Computed values

Q: What does PBEsol give for BGa₃N₂P₂ [P3m1]?
A: The C33 is 327.6 GPa, the C44 is 59.78 GPa, the Poisson's ratio νH in the Hill approximation is 0.267, the empirical Vickers hardness estimate is 11.30 GPa, the isotropic aggregate VP is 7.030 km/s and the S-wave velocity of the polycrystalline material is 3.966 km/s.

Task: estimate the HSE06 result for the neutral point defect V_{Co} (site 1 of 2) in G-phase Al₁₆Co₇Ti₆ (29-atom host supercell, chemical potentials taken from the elemental phases) (remark: doubtful: it includes the strain energy of another functional's geometry).
Answer: E_f 0.55 eV

Task: estimate the HSE12s+SOC result for the (11-20) surface of FrKCl2 [R-3m] (7.0 Å film).
Answer: E_vac − E_VBM 6.27 eV

Q: What does r2SCAN give for Ca₂NiSi₃ [P-62m]?
A: The volume per atom is 19.6 Å³ per atom.

Task: estimate the HSE06 result for the (11-20) surface of BaHfAs2 [R-3m] (6.0 Å film) (remark: doubtful: it includes the strain energy of another functional's geometry).
Answer: specific surface energy 0.92 J/m2

Task: estimate the r2SCAN result for the neutral point defect V_{Y} (16-fold site) in Fe₈NiY₃ [R-3m] (36 atoms/cell).
Answer: DOS near EF (about ±0.4 eV) 0.744 states/eV per atom, electron spin polarization in an energy window around EF -54.80 %, cell spin magnetic moment 57.71 μB and largest atomic spin magnetic moment 2.798 μB

Task: estimate the PBEsol result for a (311) film of IrSn2 (about 8 Å thick, with Pb for the outermost Sn).
Answer: avg. NN distance rNN 2.663 angstrom, z_max − z_min of the atomic positions 7.066 angstrom and distance from a substituted site to the nearest host atom in the film 2.754 angstrom

Q: What does rev-vdW-DF2 give for As₂Ge₂Te₅ [P-3m1]?
A: The calculated largest Eg near the Fermi energy is 0.240 eV and the calculated gap between the highest occupied and lowest unoccupied levels is 0.240 eV.

Q: What does r2SCAN give for Ag₂Li₃Lu [C2/m] (remark: doubtful)?
A: The volume per atom is 19.1 Å³ per atom.

Task: estimate the r2SCAN result for a (0 1 0) slab of Ga₄PdPtSc₂ [Amm2] (film thickness 8.4 Å).
Answer: calculated bandgap energy 0.00 eV

Q: What does PET-OMAD-S (machine-learned potential) give for the neutral point defect V_{N} (site 2 of 2) in N₃Zr₄ [C2/m] (Zr-rich environment, 42 atoms per supercell)?
A: The E_f is -0.06 eV.

Q: What does r2SCAN give for a (1 0 0) slab of Se₄Sr₅Te [I4/m] (film thickness 19.9 Å)?
A: The electron affinity (EA) is 2.21 eV.

Task: estimate the r2SCAN result for As₆Ta₅W [Amm2].
Answer: formation enthalpy -0.43 eV per atom

Task: estimate the PBEsol result for Al₃Pt₂ [P-3m1].
Answer: DOS near EF (about ±0.4 eV) 0.184 states/eV per atom

Q: What does PBEsol+DMFT give for InPd₂ [Pnma]?
A: The largest persistent d-electron local moment in the paramagnet is 0.016 μB, the largest equal-time local magnetic moment of any d shell is 0.669 μB and the quasiparticle mass enhancement is 1.024.

Task: estimate the r2SCAN result for AlCoTi [P6₃/mmc].
Answer: formation enthalpy -0.46 eV per atom

Task: estimate the r2SCAN result for a (0 1 0) slab of BaBrHO [Pnma] (film thickness 10.8 Å).
Answer: specific surface energy 0.36 J/m2

Task: estimate the PBEsol result for the neutral point defect V_{Te} in a sheet of Mo₂Se₃Te (36 atoms/cell).
Answer: calculated largest Eg near the Fermi energy 0.978 eV and calculated gap between the highest occupied and lowest unoccupied levels 0.978 eV

Task: estimate the PBEsol result for a (0 1 0) slab of Hf₂RuSi₂ [C2/m] (film thickness 4.0 Å).
Answer: specific surface energy 2.51 J/m2

Task: estimate the MVS result for the point defect S_{Se} in Sc₃Se₂Si [Immm] (x_S = 10%).
Answer: DOS near EF (about ±0.4 eV) 0.318 states/eV per atom

Task: estimate the PBEsol result for a (1 1 0) slab of PuRu [Pm-3m] (film thickness 11.7 Å) (remark: doubtful).
Answer: specific surface energy 1.39 J/m2

Task: estimate the vdW-DF2 result for FeNiGa2 [P4/mmm].
Answer: DOS near EF (about ±0.4 eV) 0.548 states/eV per atom

Task: estimate the r2SCAN result for Sc substituting for Ti in TiTaWAl [F-43m] (1 in 8).
Answer: DOS near EF (about ±0.4 eV) 0.457 states/eV per atom

Task: estimate the PET-MAD-S 1.6 (machine-learned potential) result for La₄Pd₄SnZn₃ [Pm].
Answer: S-wave velocity of the polycrystalline material 1.514 km/s and elastic-constant Debye temperature TD 180.6 K

Task: estimate the PBEsol result for the point defect Bi_{Pb} in CdPb₂S₂Se [I4/mmm] (substitution level 1/10).
Answer: energy of substitution 0.66 eV

Task: estimate the HSE06 result for the point defect Cd_{Al} in AlPt₅Si [P4/mmm] (substitution level 1/4).
Answer: DOS near EF (about ±0.4 eV) 0.347 states/eV per atom

Task: estimate the SCAN+rVV10 result for a neutral Ba interstitial in Ba2S [P4/nmm] (24-atom cell).
Answer: DOS near EF (about ±0.4 eV) 0.723 states/eV per atom

Task: estimate the r2SCAN result for the point defect Co_{Pd} in Ga₂MgPd₄Sc [P4/mmm] (substitution level 1/16).
Answer: DOS near EF (about ±0.4 eV) 0.434 states/eV per atom, electron spin polarization in an energy window around EF -2.83 %, cell spin magnetic moment 1.788 μB and largest atomic spin magnetic moment 1.684 μB

Q: What does SG4 give for the (010) surface of Ba2PtAuAl4 [Amm2] (10.7 Å film) (remark: doubtful: it includes the strain energy of another functional's geometry)?
A: The specific surface energy is 1.16 J/m2.

Q: What does HSE06 give for a (0 0 1) slab of InPd₈Sn₂ [Immm] (film thickness 12.1 Å)?
A: The WF is 4.69 eV.

Q: What does SevenNet-0 (machine-learned potential) give for the point defect Y_{Ba} in double perovskite Ba₂LuO₆Ta (substitution level 1/8)?
A: The energy of substitution is 0.50 eV.

Task: estimate the MS0 result for the (110) surface of Pd2Ag2Al [I4/mmm] (8.2 Å film) (remark: doubtful).
Answer: DOS near EF (about ±0.2 eV) 0.257 states/eV per atom